formula	space group	system	theory	remark	surface energy σ [J/m²]
(100) AgCoAl surface	I4mm	7.2 Å slab	DFT (PBEsol)	-	2.12
(010) ordered Hf0.5Ti0.5Si surface	P2_1/m	7.4 Å slab	DFT (PBE)	doubtful: it includes the strain energy of another functional's geometry	1.91
(101) La2Cu2In surface	P4/mbm	7.1 Å slab	DFT (PBE)	-	0.96
(10-10) ordered Hf0.5Ti0.5N surface	P-3m1	5.3 Å slab	PET-OMat-S (machine-learned potential)	-	1.56
(100) FeB-type HfSi surface	Pnma	17.0 Å slab	DFT (PBE)	doubtful: it includes the strain energy of another functional's geometry	2.51
HgSn3	P63/mmc	(0001) surface, 11.0 Å film	DFT (PBEsol)	-	0.40
InGa2As3	Imm2	(100) surface, 4.1 Å film	DFT (PBE)	-	0.40
(010) AlGa2B3N6 surface	Cm	12.9 Å slab	DFT (PBEsol)	doubtful: the cells may differ in a second way, such as a distortion that only some of them made, so their differences needn't come from the stated change	0.51
(10-10) TaMoN2 surface	P-3m1	7.5 Å slab	SevenNet-l3i5 (machine-learned potential)	-	1.29
(100) LaAlTe3 surface	I-4m2	4.4 Å slab	PET-MAD-S 1.6 (machine-learned potential)	-	0.37
(111) CaCl2 surface	Fm-3m	15.3 Å slab	r2SCAN meta-GGA	-	0.21
(100) SrCu2O3 surface	Cmmm	7.8 Å slab	MACE-MPA-0 (machine-learned potential)	-	0.69